DFT results

Q: What does ωB97M-V/SMD//B3LYP-D4 with no outer waters give for [Co(NH₃)₃(H₂O)₃]3+ in water (octahedral, singlet) (remark: a species may have a lower form)?
A: The Wiberg bond index between Co and coordinated ammonia is 0.50 and the Co–OH2 Wiberg bond index is 0.27.